r2SCAN meta-GGA run on Rb2ZnSnTe4 (I-42m, tetragonal), -0.5% uniaxial strain along [001] finished: volume per atom = 36 Å³ per atom